First-principles data

With r2SCAN+rVV10, we obtain for ScWP2 [P21/c] a ρ_calc of 7.24 g/cc, a signed distance to the hull of all other phases (positive above) of 95 meV per atom, a crystal binding energy relative to isolated atoms of 5.90 eV/atom and a density of states at the Fermi level of 0.23 per eV per atom.